First-principles data

Sr6Bi2Ga12O27 [R3]
functional: r2SCAN meta-GGA
elastic constant C11: 131 GPa
elastic constant C12: 54.0 GPa
elastic constant C13: 59.8 GPa
elastic constant C33: 132 GPa
elastic constant C44: 43.1 GPa
elastic constant C14: 4.5 GPa

NiGeTeO6 [P-31c, no. 163]
functional: r2SCAN+U
elastic constant C11: 353 GPa
elastic constant C12: 155 GPa
elastic constant C13: 77.7 GPa
elastic constant C33: 201 GPa
elastic constant C44: 64.7 GPa
elastic constant C15: -5.4 GPa

YFe3(BO3)4 [P3121]
functional: r2SCAN+U
elastic constant C11: 317 GPa
elastic constant C12: 145 GPa
elastic constant C13: 97.4 GPa
elastic constant C33: 209 GPa
elastic constant C44: 57.0 GPa
elastic constant C14: 22.0 GPa

Cr2Ta2C3 [C2/m, no. 12]
functional: r2SCAN meta-GGA
elastic constant C44: 147 GPa
elastic constant C55: 120 GPa
elastic constant C66: 219 GPa
elastic constant C15: -15.2 GPa
elastic constant C25: -38.1 GPa
elastic constant C35: -16.7 GPa

NbPd6Cu [P4/mmm]
functional: r2SCAN meta-GGA
elastic constant C11: 296 GPa
elastic constant C12: 111 GPa
elastic constant C13: 168 GPa
elastic constant C33: 254 GPa
elastic constant C44: 110 GPa
elastic constant C66: 32.2 GPa

CuCaSbTe3 [P2_1/m, no. 11]
functional: r2SCAN+rVV10
elastic constant C44: 15.6 GPa
elastic constant C55: 17.9 GPa
elastic constant C66: 32.3 GPa
elastic constant C15: -1.4 GPa
elastic constant C25: -1.1 GPa
elastic constant C35: -2.4 GPa

C10H10CdCl4N2 [C2/c, no. 15]
functional: r2SCAN+rVV10
elastic constant C11: 40.1 GPa
elastic constant C12: 16.3 GPa
elastic constant C13: 31.9 GPa
elastic constant C22: 53.1 GPa
elastic constant C23: 16.4 GPa
elastic constant C33: 47.1 GPa

RhCs2OCl5 [Cmcm, no. 63]
functional: r2SCAN+rVV10
elastic constant C11: 36.3 GPa
elastic constant C12: 12.8 GPa
elastic constant C13: 16.8 GPa
elastic constant C22: 24.9 GPa
elastic constant C23: 13.9 GPa
elastic constant C33: 27.2 GPa

AlZn3Ca2 [Cm, no. 8]
functional: r2SCAN meta-GGA
elastic constant C11: 82.9 GPa
elastic constant C12: 25.1 GPa
elastic constant C13: 34.0 GPa
elastic constant C22: 122 GPa
elastic constant C23: 26.1 GPa
elastic constant C33: 89.3 GPa

Ti6CON [P4_2nm, no. 102]
functional: r2SCAN meta-GGA
elastic constant C11: 282 GPa
elastic constant C12: 212 GPa
elastic constant C13: 102 GPa
elastic constant C33: 426 GPa
elastic constant C44: 143 GPa
elastic constant C66: 140 GPa

Zr4AgAuC2 [Amm2]
functional: r2SCAN meta-GGA
elastic constant C11: 296 GPa
elastic constant C12: 84.4 GPa
elastic constant C13: 107 GPa
elastic constant C22: 281 GPa
elastic constant C23: 89.9 GPa
elastic constant C33: 239 GPa

NbTaScO6 [P4_2nm, no. 102]
functional: r2SCAN meta-GGA
elastic constant C11: 287 GPa
elastic constant C12: 199 GPa
elastic constant C13: 167 GPa
elastic constant C33: 367 GPa
elastic constant C44: 92.8 GPa
elastic constant C66: 209 GPa

In2Cu3Pd3 [Pmmm, no. 47]
functional: r2SCAN meta-GGA
elastic constant C11: 183 GPa
elastic constant C12: 126 GPa
elastic constant C13: 123 GPa
elastic constant C22: 194 GPa
elastic constant C23: 127 GPa
elastic constant C33: 191 GPa

V6O5F19 [P1, no. 1]
functional: r2SCAN+U+rVV10
elastic constant C45: -0.7 GPa
elastic constant C46: 0.3 GPa
elastic constant C56: -0.2 GPa

half-Heusler ZnLiN
functional: r2SCAN meta-GGA
elastic constant C11: 298 GPa
elastic constant C12: 43.8 GPa
elastic constant C44: 78.2 GPa

CrMgF5 [P2_1/c, no. 14]
functional: r2SCAN+U
elastic constant C11: 81.1 GPa
elastic constant C12: 51.1 GPa
elastic constant C13: 15.0 GPa
elastic constant C22: 138 GPa
elastic constant C23: 25.5 GPa
elastic constant C33: 119 GPa

RuMnSi2 [P4/mmm, no. 123]
functional: r2SCAN meta-GGA
elastic constant C11: 441 GPa
elastic constant C12: 175 GPa
elastic constant C13: 153 GPa
elastic constant C33: 491 GPa
elastic constant C44: 87.5 GPa
elastic constant C66: 81.6 GPa

CrCuSr2O3S [P4/nmm, no. 129]
functional: r2SCAN meta-GGA
elastic constant C11: 224 GPa
elastic constant C12: 70.1 GPa
elastic constant C13: 62.1 GPa
elastic constant C33: 134 GPa
elastic constant C44: 58.5 GPa
elastic constant C66: 72.3 GPa

jarandolite (CaB3O7H3)
functional: r2SCAN meta-GGA
elastic constant C46: -3.7 GPa

Sc3Sb2S [P-3m1, no. 164]
functional: r2SCAN meta-GGA
elastic constant C11: 132 GPa
elastic constant C12: 40.5 GPa
elastic constant C13: 56.8 GPa
elastic constant C33: 131 GPa
elastic constant C44: 65.0 GPa
elastic constant C14: 15.4 GPa

Er2BaSe4 [Pnma, no. 62]
functional: r2SCAN+rVV10
elastic constant C11: 95.6 GPa
elastic constant C12: 32.8 GPa
elastic constant C13: 37.5 GPa
elastic constant C22: 108 GPa
elastic constant C23: 44.2 GPa
elastic constant C33: 105 GPa

CuLa6Te5 [C2/m, no. 12]
functional: r2SCAN+rVV10
elastic constant C11: 93.5 GPa
elastic constant C12: 31.5 GPa
elastic constant C13: 47.9 GPa
elastic constant C22: 92.7 GPa
elastic constant C23: 45.5 GPa
elastic constant C33: 76.7 GPa

PtSbTe [Pmn2_1, no. 31]
functional: r2SCAN+rVV10
elastic constant C11: 164 GPa
elastic constant C12: 80.3 GPa
elastic constant C13: 68.3 GPa
elastic constant C22: 140 GPa
elastic constant C23: 87.6 GPa
elastic constant C33: 170 GPa

Ba2MnCrO6 [C2/m]
functional: r2SCAN+U
elastic constant C46: 0.3 GPa

SiS2O8 [C2/m, no. 12]
functional: r2SCAN+rVV10
elastic constant C46: -0.1 GPa

AuCu3-type Pd3Sc
functional: r2SCAN meta-GGA
elastic constant C11: 200 GPa
elastic constant C12: 139 GPa
elastic constant C44: 88.3 GPa

P2Te3O11 [P2_1/c, no. 14]
functional: r2SCAN meta-GGA
elastic constant C46: -7.1 GPa

chalcopyrite BeGeP2
functional: r2SCAN meta-GGA
elastic constant C11: 162 GPa
elastic constant C12: 55.5 GPa
elastic constant C13: 54.9 GPa
elastic constant C33: 166 GPa
elastic constant C44: 85.1 GPa
elastic constant C66: 85.3 GPa

Ni4Pt3 [Immm]
functional: r2SCAN meta-GGA
elastic constant C44: 130 GPa
elastic constant C55: 78.0 GPa
elastic constant C66: 135 GPa

C6H4BaN2O5 [P-1, no. 2]
functional: r2SCAN+rVV10
elastic constant C45: -0.4 GPa
elastic constant C46: 0.2 GPa
elastic constant C56: -0.3 GPa

BaSF6 [C2, no. 5]
functional: r2SCAN meta-GGA
remark: elastically unstable
elastic constant C44: 10.6 GPa
elastic constant C55: 18.3 GPa
elastic constant C66: -0.3 GPa
elastic constant C15: 9.2 GPa
elastic constant C25: -1.9 GPa
elastic constant C35: 6.8 GPa

Cu2AgCl6 [P-1, no. 2]
functional: r2SCAN+rVV10
elastic constant C45: 1.0 GPa
elastic constant C46: -3.5 GPa
elastic constant C56: 1.1 GPa